| crystal | space group | theory | remark | energy of mixing from Hf3N4 and Ge3N4 in the I-43d structure [meV/atom] |
|---|---|---|---|---|
| HfGe5N8 | I-4 | HSE06 | doubtful: it includes the strain energy of another functional's geometry | 82.48 |